Calculated properties

Compound, Space group, Theory, Formation energy from the elements [eV per atom]
Co₂Cr₃NiO₈ (cobalt chromium nickel oxide), "R-3m, rhombohedral", PBE+U, -1.89
WV₂MoO₁₀ (tungsten vanadium molybdenum oxide), "P-4, tetragonal", DFT-r2SCAN, -2.38